DFT results

[DFT (r2SCAN)] wurtzite AlN alloyed with Zn and Hf at 16.7% and 16.7% of the cation sites, respectively, (0001) film, 0% biaxial strain, one Al32Zn8Hf8N48 SQS (remark: not checked against measurements): static dielectric tensor component ε_11 = ε_22 at constant strain (3 ∥ c) = 9.51, c-axis static dielectric constant, strain-clamped = 12.98
[RPBE at r²SCAN's lattice] elemental silicon (Si), fluorine–zinc complex (F_i–Zn_Si), charge +1, C1 symmetry, local vibrational mode: the only one, mainly a stretch of Si-F: harmonic wavenumber for a supercell of 64 lattice sites with single-k-point sampling = 723 cm-1
[DFT (r2SCAN)] amorphous oxide with a metal composition of In:Ga:Zn = 1:3:2, O atom (bonded to 1 Ga and 2 Zn; 3.15 Å from the defect) at interstitial H (charge -1; as a hydroxyl; nearest metals Zn at 2.5 Å, In at 2.7 Å, Ga at 2.8 Å, In at 2.8 Å and In at 3.0 Å) (remark: such values missed their lab check; a learned potential made the glass; metals trap two of the electrons, and in HSE06 such forms are almost never as stable as charge +1; includes a lasting rearrangement of the glass; the sign means little, as η is near 1): ¹⁷O quadrupole coupling C_Q (eQV_zz/h) = 5.18 MHz, EFG tensor asymmetry = 0.96
[ωB97M-V/SMD//B3LYP-D4] first intermediate of Ge–O bond scission in GeCl(OH)2-OGeH3 (GeO2 cluster model) by HCl in water, 3 further explicit waters, etchant at 1 mol/L, its parts already together, associative path; at this point: adduct: Ge-O Wiberg bond order (bond to the leaving group) = 0.70, intrinsic atomic orbital (IAO) charge on the Ge center = 1.49 e, q_IAO(leaving O) = -0.89 e
[ωB97M-V//r²SCAN+rVV10] amorphous SiO2 surface bearing 4.1 OH groups per nm², reaction [CHO2]* + HfCl4 → Cl* + [CHO2]HfCl3 at a full inhibitor layer of HCOOH (bound by HCOOH + OH* → CHO2* + H2O; 4.1 per nm²), slab cell with a surface area of 1.45 nm² (remark: not checked against measurements; one patch of a glass that a learned potential made; the slab has a lower form): reaction energy to the adsorbed products, relative to the separated reactants = -0.88 eV, overall energy change of reaction from isolated reactants to isolated products = 0.14 eV
[DFT (r2SCAN)] scandium trialuminide (Al3Sc) (Pm-3m), freestanding (110) thin film (t = 0.72 nm), 5 atomic layers, Al-terminated on both sides, ordered O adlayer of 4.2 atoms/nm² on the top surface, T = 300 K, transport along [001] (remark: not checked against measurements): ballistic conductance per unit width = 3.14 G₀/nm, G_ballistic/A = 0.336 ×10¹⁵ S/m², ballistic G/A as a fraction of the bulk value = 0.579, electrical conductivity normalized to the bulk value for the same constant relaxation time = 0.385, ballistic conductance normalised by that of the bare film for the same transport direction = 0.425
[HSE06 on r²SCAN geometries] amorphous indium zinc oxide with an atomic In:Zn ratio of 1:1, In atom (bonded to 5 O; to 6 O without the defect; 2.73 Å from the defect) at an O vacancy (charge +2; the missing O was bonded to 3 In and 2 Zn; nearest metals In at 2.0 Å, In at 2.4 Å, Zn at 2.5 Å, Zn at 2.7 Å and In at 2.7 Å) (remark: such values missed their lab check, which had only other elements; a learned potential made the glass): indium-115 quadrupolar coupling C_Q = -226 MHz
[PW6B95-D3(BJ)//ωB97X-D3(BJ)] homogeneous gas-phase silylation step WOF4 + Si2H6 → WO(SiH3)F3 + SiH3F (remark: not checked against measurements): enthalpy of reaction at 298 K = -0.5 kJ/mol